cubic ordered Ga0.875Al0.125As [F-43m, cubic], Sb-for-Ga substitution (Sb_{Ga}), an ordered alloy, on the 4a site with 4 As neighbours at a mean 2.46 Å by HSE06 hybrid DFT -> d_min(Sb–As), q = +2 2.59 Å, Sb displacement from the ideal lattice site, charge state +2 0.02 Å, d_min(Sb–As), q = 0 2.67 Å, Sb displacement from the ideal lattice site, charge state 0 0.47 Å